Simulation summary

Formula	Symmetry	Theory	Volume by a learned potential, on a structure that it relaxed and DFT didn't [Å³ per atom]	Formation energy by a learned potential, on a structure that it relaxed and DFT didn't [eV per atom]	Energy above rivals by a learned potential, on a structure that it relaxed and DFT didn't [meV per atom]
Zr2Ti2N3	C2/m	a learned potential, on a structure that the potential relaxed and DFT didn't	12.15	-1.681	-17
Ta4GaBi2	I4/mmm	a learned potential, on a structure that the potential relaxed and DFT didn't	20.90	-0.024	105
TaNbC2	R3m	a learned potential, on a structure that the potential relaxed and DFT didn't	11.23	-0.604	129
VW4C5	P63/mmc	a learned potential, on a structure that the potential relaxed and DFT didn't	10.12	-0.196	62
OsBeSi	I4mm	a learned potential, on a structure that the potential relaxed and DFT didn't	11.22	-0.475	6
scandium oxyiodide	P4/nmm	a learned potential, on a structure that the potential relaxed and DFT didn't	20.55	-2.820	44
SrZr2O2	R-3m	a learned potential, on a structure that the potential relaxed and DFT didn't	15.79	-2.313	149
ScHf15Ni31InAl16	R3m	a learned potential, on a structure that the potential relaxed and DFT didn't	14.04	-0.607	43
Mn8Pd15Ge8P	F-43m	a learned potential, on a structure that the potential relaxed and DFT didn't	14.64	-0.424	98
Li31GdO8NCl15	P4mm	a learned potential, on a structure that the potential relaxed and DFT didn't	13.17	-2.034	69
MgSi4O9	P-1	a learned potential, on a structure that the potential relaxed and DFT didn't	14.63	-3.159	44
LiCa2YS4	Cmmm	a learned potential, on a structure that the potential relaxed and DFT didn't	21.68	-2.302	13
Pt4Be	I4/m	a learned potential, on a structure that the potential relaxed and DFT didn't	13.54	-0.262	75
Ta8SbSe	P4mm	a learned potential, on a structure that the potential relaxed and DFT didn't	18.68	-0.197	63
BaLaGaTaN3	P4/nmm	a learned potential, on a structure that the potential relaxed and DFT didn't	19.05	-1.175	63
VFeB6	Cm	a learned potential, on a structure that the potential relaxed and DFT didn't	7.47	-0.227	120